Calculated properties

- FeNbF6 [#225], biaxially strained by -0.5% in the (001) plane: MVS density of states N(E) averaged over approximately E_F ± 0.2 eV 0.600 states/eV per atom, near-E_F spin polarization -100 %, largest atomic spin magnetic moment 3.807 Bohr magnetons
- Cd5ZnSe4Te2 [#8]: CAM-B3LYP mean atomic volume 30.1 Å³ per atom
- MgGeN2 [#166], biaxially strained by -1.5% in the (10-10) plane: PBEsol (remark: without LO-TO splitting) top zone-centre optical mode 689 1/cm
- AlLaSn [#129]: MACE-MPA-0 (machine-learned potential) Voigt–Reuss–Hill shear modulus 10.17 GPa, modulus of elasticity (Hill average) 28.71 GPa, single-crystal elastic constant C11 52.70 GPa, single-crystal elastic constant C12 46.44 GPa, single-crystal elastic constant C13 55.97 GPa, single-crystal elastic constant C33 116.3 GPa